Calculated properties

[WC] CuIr (P4/mmm): calculated E_g = 0.00 eV
[r2SCAN+D4] InAl2AsBi2 (Cm), at the lattice parameters of InAl2AsSb2: calculated E_g = 0.19 eV
[GW (G₀W₀@PBEsol)] ZnSe, under biaxial strain of +2.4% in the (001) plane: calculated E_g = 2.08 eV; vs experiment: unstrained ZnSe (F-43m): band gap = 2.7 eV (bulk)
[r2SCAN] SnMg4SiO8 (P3m1): calculated E_g = 3.69 eV
[rev-vdW-DF2] Ge4SSe2Te (Pm): calculated E_g = 0.52 eV
[HSE06@PBE] SnHf4GeSi2O16 (P-4m2): calculated E_g = 5.59 eV
[LDA] Tl2V3Sc3C2 (P-4m2), under biaxial strain of -0.5% in the (110) plane: calculated E_g = 0.00 eV
[LDA (VWN)] Sn2CO (R-3m): calculated E_g = 0.00 eV